Al<sub>2</sub>ZrO<sub>5</sub> (#63), +2.25% shear strain between [100] and [001]
functional: rigid-ion Morse (force field)
energy relative to the unstrained cell: 1.705 meV/atom
shear stress: 2.167 GPa

Zn<sub>3</sub>WN<sub>4</sub> (#31), -1.2% biaxial strain in the (100) plane
functional: PET-OMat-S (machine-learned potential)
energy relative to the unstrained cell: 2.734 meV/atom
mean in-plane stress, positive in tension: -2.860 GPa